BaAcMgFeO5 (P4mm) by hybrid DFT (HSE06) -> formation energy -2.7 eV per atom
Ta2Ni3Pd3 (P21/m) by DFT (r2SCAN) -> formation energy -0.4 eV per atom